First-principles data

Calculations on MgGeN2 [R3m] (+2% biaxial strain in the (0001) plane) with PET-OMAD-S (machine-learned potential) yield a frequency of the lowest Γ-point optical mode (negative values denote imaginary frequencies) of 159.7 cm^-1.